First-principles data

crystal  symmetry  case  theory  lowest optical phonon frequency at Γ (imaginary shown as negative) [cm⁻¹]
RbKAuAs  Ama2, No. 40  pressure: 1.5 GPa  GGA-PBEsol  46.38
Pb3SnO6  R-3, No. 148  -  GGA-PBEsol  69.33